DFT results

YScLu4Ta2O14 (space group C2/m, monoclinic)
functional: r2SCAN meta-GGA
energy of formation: -3.65 eV/atom

NbFeP (space group F-43m, cubic)
functional: RPA@r2SCAN
energy of formation: -0.63 eV/atom